First-principles data

Compound, Theory, net magnetic moment μ [Bohr magnetons per atom]
fluorite-type CoSi2, r2SCAN, 0.00